With hybrid DFT (HSE06), we obtain for Ag3NbSe3Te (space group R3m) a calculated direct gap E$_{g}$,dir of 2.459 eV.

With DFT (PBEsol), we obtain for Bi$_{2}$SO$_{6}$ (space group Ccce) a lowest zone-centre optic mode frequency (negative when imaginary) of 43.54 cm-1, a ⟨ε$_{∞}$⟩ of 5.260 and a polarization-averaged long-wavelength refractive index of 2.293.

With DFT (PBEsol), we obtain for KB$_{2}$BiO$_{6}$ (space group R$\bar{3}$) (in the KB$_{2}$SbO$_{6}$ lattice) (remark: without LO-TO splitting) a top zone-centre optical mode of 1240 cm-1.

With MN15-L, we obtain for InAg$_{2}$Y$_{3}$ (space group P4/mmm) an average DOS within approximately ±0.2 eV of the Fermi level of 0.977 states/eV per atom.